DFT results

single Si atom adsorbed on clean MgO(100)
functional: transition-state theory on rev-vdW-DF2 with r2SCAN+rVV10's prefactor
remark: the same calculation in r2SCAN+rVV10 missed its lab check on barriers; assumes that the spin changes freely along the path
surface-diffusion hop rate per path, lowest-barrier direction, 25 °C: 0.36 s⁻¹
surface-diffusion hop rate per path, lowest-barrier direction, 100 °C: 130 s⁻¹
surface-diffusion hop rate per path, lowest-barrier direction, 250 °C: 110000 s⁻¹
surface-diffusion hop rate per path, lowest-barrier direction, 400 °C: 4.6e+06 s⁻¹

lone S adatom on an octahedrally coordinated (1T) HfS$_{2}$ monolayer
functional: transition-state theory on PBEsol with r2SCAN+rVV10's prefactor
remark: the same calculation in r2SCAN+rVV10 missed its lab check on barriers
surface-diffusion hop rate per path, lowest-barrier direction, 25 °C: 14000 s⁻¹
surface-diffusion hop rate per path, lowest-barrier direction, 100 °C: 840000 s⁻¹
surface-diffusion hop rate per path, lowest-barrier direction, 250 °C: 9.2e+07 s⁻¹
surface-diffusion hop rate per path, lowest-barrier direction, 400 °C: 1.3e+09 s⁻¹

single Al adatom on 1.5% biaxially tensile-strained Ti(0001)
functional: transition-state theory on r2SCAN+rVV10 with PBEsol's prefactor
remark: not checked against measurements; only a scale, as the barrier is under 3 kT
surface-diffusion hop rate per path, lowest-barrier direction, 25 °C: 3.4e+12 s⁻¹
surface-diffusion hop rate per path, lowest-barrier direction, 100 °C: 3.6e+12 s⁻¹
surface-diffusion hop rate per path, lowest-barrier direction, 250 °C: 3.8e+12 s⁻¹
surface-diffusion hop rate per path, lowest-barrier direction, 400 °C: 3.9e+12 s⁻¹

single Al adatom on 3% biaxially tensile-strained Cu(111)
functional: transition-state theory on r2SCAN+rVV10
remark: not checked against measurements; only a scale, as the barrier is under 3 kT
surface-diffusion hop rate per path, lowest-barrier direction, 25 °C: 5.3e+11 s⁻¹
surface-diffusion hop rate per path, lowest-barrier direction, 100 °C: 7.3e+11 s⁻¹
surface-diffusion hop rate per path, lowest-barrier direction, 250 °C: 1e+12 s⁻¹
surface-diffusion hop rate per path, lowest-barrier direction, 400 °C: 1.3e+12 s⁻¹